compound, symmetry, method, IIR of the most intense line [km/mol per formula unit], total IR intensity per unit volume [km/mol per Å³], strongest IR peak intensity normalized to the sum of all IR intensities [%], highest Γ-point phonon frequency without LO–TO splitting [cm^-1]
pyrite-type MgSe2, Pa-3, r2SCAN, 390, 11.94, 48, 273
orthorhombic Hf2V2WO12, #60, r2SCAN, 5556, 84.85, 22, 1041